First-principles data

When tetragonal Pd3Ag [I4/mmm, #139] is calculated with PBEsol, the density of states within about 0.2 eV of the Fermi level is 1.396 states/eV per atom, the mean Fermi velocity is 2.385 10⁵ m/s, the Drude plasma energy (mean over directions) is 4.993 eV, the Drude plasma energy (in the basal plane) is 5.343 eV, the resistivity times mean free path, ρλ (mean over directions) is 7.721 10⁻¹⁶ Ω m² and the resistivity times mean free path, ρλ (in the basal plane) is 7.271 10⁻¹⁶ Ω m².